Computed values

We ran r2SCAN+rVV10 on ScYRb2Te4 (P2/m) and found that its mean atomic volume is 35.2 A^3/atom.
When C11H8Cl2CuN2O (P-1) is calculated with r2SCAN+rVV10, the avg. Bader vol. (N) is 12.1 Å3, the avg. Bader vol. (H) is 5.9 Å3, the avg. Bader vol. (Cu) is 10.7 Å3, the avg. Bader vol. (C) is 10.0 Å3, the avg. Bader vol. (O) is 18.6 Å3 and the avg. Bader vol. (Cl) is 29.0 Å3.
When CdHgTe2 (R3m) is calculated with r2SCAN+rVV10, the number of 5p electrons per tellurium atom in filled states is 5.0 and the centre of gravity of the occupied Te 5p states with respect to the top of the valence band is -2.24 eV.
We ran r2SCAN+rVV10 on TbRbCs2Cl6 (P21/c) and found that its hole effective mass along the b axis is 9.6 m₀ and its a-axis hole mass mh,a is 21 m₀.
When Au2Rb3CsP2 (Pm) is calculated with HSE, the calculated electronic band gap is 1.41 eV.
When tin-119 Mössbauer spectra of SnGa3Zn4La2 (P-4m2) is calculated with r²SCAN, the Sn isomer shift δ (vs. CaSnO3 or SnO2) is 1.93 mm/s, the QS(Sn) is 1.18 mm/s, the Sn-site Vzz is -14.2 ×10²¹ V/m² and the EFG asymmetry (Sn) is 0.00.
We ran r²SCAN on MoNb6Ti (Cmmm) and found that its E_form is -0.02 eV/atom.
We ran r²SCAN on Pd6VTe (P4/mmm) and found that its Fermi-level density of states g(EF) in the presence of SOC is 0.74 per eV per atom.
When Tl3PaPo4 (Cmmm) is calculated with r2SCAN+rVV10, the me* (DOS) is 8.0 m₀, the 300 K effective density of conduction-band states NC is 5.7e+20 per cm³, the energy separation between the two lowest conduction bands is 0.03 eV, the hole mass is 0.48 m₀, the hole density-of-states effective mass is 0.74 m₀ and the VB effective density of states at 300 K is 1.6e+19 per cm³.
We ran r²SCAN on Cu6Au5Ga (Cmmm) and found that its ⟨ε2^inter⟩ (800–2500 nm) is 24.
We ran r²SCAN on IrHg2F8 (C2/m) and found that its electron effective mass at 17° from [10−1] is 20 m₀, its electron effective mass at 23° from [101] is 26 m₀ and its electron effective mass me* along the b direction is 44 m₀.
We ran r²SCAN on AuPtY (Cmcm) and found that its Fermi-level density of states g(EF) in the presence of SOC is 0.52 per eV per atom.